According to r2SCAN, Pd2Au7 (space group P-31m) has an electrons per atom (filled shells, Pd 4d) of 9.4, a band centre from the Fermi level (filled shells, Pd 4d) of -2.10 eV, an electrons per atom (filled shells, Au 5d) of 9.8 and a band centre from the Fermi level (filled shells, Au 5d) of -4.22 eV. At the r2SCAN level, cubic La₂Pt₂O₇ (space group Fd3̄m) shows an electrons per atom (filled shells, La 5d) of 1.1, a band centre from the valence band top (filled shells, La 5d) of -3.73 eV, an electrons per atom (filled shells, La 4f) of 0.2, a band centre from the valence band top (filled shells, La 4f) of -2.68 eV, an electrons per atom (filled shells, Pt 5d) of 7.7 and a band centre from the valence band top (filled shells, Pt 5d) of -3.63 eV.